Simulation summary

Task: estimate the HSE result for B₃C₃Y in Pm3̄n.
Answer: calculated band gap 1.0 eV